Task: estimate the HSE06 hybrid DFT result for a neutral Li interstitial in AgS2 (P2/c) (24-atom cell, S-rich) (remark: doubtful: it includes the strain energy of another functional's geometry).
Answer: E_f -1.83 eV

Q: What does BEEF-vdW give for the ordered ZnS0.25Se0.75 (010) surface (Cm) (thickness t = 7.9 Å)?
A: The ionization potential (IP) is 6.07 eV.

Task: estimate the DFT (PBEsol) result for the (10-10) surface of Co5Al (P-62m) (11.2 Å film).
Answer: surface formation energy 2.92 J/m2

Task: estimate the r2SCAN meta-GGA result for substitutional Ag on the Na site in NaBaGaF6 (P312) (site fraction 1/6).
Answer: calculated largest gap near E_F 4.072 eV and calculated energy gap between occupied and unoccupied states 4.072 eV

Q: What does PBEsol+DMFT give for LiMnPO5 (P-1)?
A: The long-time d-shell moment in the paramagnet (maximum over sites) is 2.893 Bohr magnetons and the largest instantaneous d-shell moment m_inst is 3.092 Bohr magnetons.

Task: estimate the HSE06 hybrid DFT result for substitutional Al on the Si site in Sc7Si2Te2 (Imm2) (site fraction 1/6).
Answer: mean density of states in a window of roughly ±0.4 eV centred on E_F 0.616 states/eV per atom

Q: What does rev-vdW-DF2 give for CuSn3O4 (I4mm) (remark: doubtful)?
A: The mean atomic volume is 17.4 Å3/atom.

Task: estimate the r2SCAN meta-GGA result for Ba3La3As2PSe3 (Cm).
Answer: compression modulus 52 GPa